TaYSbO in P4/nmm was studied in HSE06 hybrid DFT, where its DOS near E_F (about ±0.2 eV) equals 0.541 states/eV per atom.